Compound	Space group	Case	Functional	Remark	Result
BeCO3	P3_121, trigonal	-	r2SCAN+rVV10	-	net spin moment 0.00 μB per atom
Ti4Rb5O6F9	Cm, monoclinic	-	HSE06	-	calculated direct band gap 4.00 eV; calculated E_g^SOC 3.99 eV; theoretical density 4.12 g/cm^3; energy above the convex hull of competing phases 37 meV atom⁻¹
TiTaB3 (titanium tantalum boride)	Cmcm, orthorhombic	(101) slab	r2SCAN	-	surface energy per unit area 3.36 J/m²
calcite-type ScBO3	R-3c	(10-14) surface	PBEsol	-	surface energy per unit area 0.85 J/m²
wurtzite BAs	P6_3mc, hexagonal	H at an interstitial site	r2SCAN, against HSE06's band edges	-	donor depth below E_c 1.49 eV; acceptor level above the VBM 0.53 eV; depth ΔE of the deepest defect level from the closer of E_c and E_v 0.53 eV; formation energy of interstitial H⁺ with the Fermi level at the valence band maximum 2.71 eV
RbSbO3	R-3, rhombohedral	-	PBE0	-	net spin moment 0.00 μB per atom
Tl2Nb4O11 (thallium niobium oxide)	C2/c, monoclinic	-	r2SCAN+rVV10	-	B_0 162 GPa
CsIr4Al3Ge (cesium iridium aluminum germanide)	P4/nmm, tetragonal	(001) slab	r2SCAN+rVV10	-	surface energy per unit area 0.12 J/m²
Pd2PtSe3 (palladium platinum selenide)	P4_2/mbc, tetragonal	-	r2SCAN	-	calculated E_g 0.43 eV
Tl2Sr3O4	P-3m1	(0001) surface	r2SCAN+rVV10	-	IP 5.46 eV
La2CoHfO6 (lanthanum cobalt hafnium oxide)	P2_1/c, monoclinic	-	r2SCAN+U	-	shear modulus 66 GPa; Young's modulus 173 GPa
Sc-Sn-Bi compound Sc2Sn3Bi	I4_1/amd, tetragonal	(001) slab, another termination	r2SCAN	-	surface energy per unit area 0.62 J/m²
RuC53 (ruthenium carbide)	F-43m, cubic	(111) slab	r2SCAN	may be polar	surface energy per unit area 3.36 J/m²
V2W2MoO14 (vanadium tungsten molybdenum oxide)	P1, triclinic	-	r2SCAN+D4	-	calculated E_g 2.03 eV
KSc3Zr2S6	P-3m1	(0001) surface	r2SCAN	-	WF 2.10 eV
Nd2MgNiO6 (neodymium magnesium nickel oxide)	P2_1/c, monoclinic	-	r2SCAN	4f levels left out	calculated E_g 1.85 eV